DFT results

compound & space group & case & method & remark & result \\
\hline
CuBC4N4 & No. 215 & manganese atom occupying a copper lattice site (Mn_Cu), 1 in 4 & DFT-PBEsol & - & substitution energy 0.53 eV \\
MnAs2F12 & - & neutral F vacancy (site 2 of 6) in a sheet, 45-atom cell & DFT-HSE06 & - & calculated largest gap near EF 2.577 eV; calculated energy gap between occupied and unoccupied states 0.680 eV; net magnetic moment of the simulation cell (spin only) 14 Bohr magnetons; max. atomic spin moment ms 4.389 Bohr magnetons \\
NaSc7C6 & No. 1 & close pair & DFT (LDA) & doubtful: it includes the strain energy of another functional's geometry & energy of the pair relative to the two isolated defects 0.343 eV \\
GeSb2Se2Te2 & No. 166 & (10-11) slab, 7.1 Å film & DFT-r2SCAN & - & surface energy γ 0.14 J m⁻² \\
InAl2As2Sb & I-4m2 & (100) surface, 8.5 Å film & DFT-HSE06 & - & mean nearest-neighbour (NN) spacing 2.524 Å; film thickness (nucleus to nucleus) 6.899 Å; minimum interatomic distance 2.428 Å \\
HfMoGe & Pnma & (001) surface, 4.1 Å film & DFT-HSE06 & doubtful: it includes the strain energy of another functional's geometry & surface energy γ 2.48 J m⁻² \\
YAgSe2 & No. 113 & - & DFT-r2SCAN & - & cell volume per atom 24.6 Å³/atom \\
TaMoN & No. 129 & hafnium atom occupying a molybdenum lattice site (Hf_Mo), 1 in 8 & mBEEF & doubtful: it includes the strain energy of another functional's geometry & substitution energy 0.43 eV \\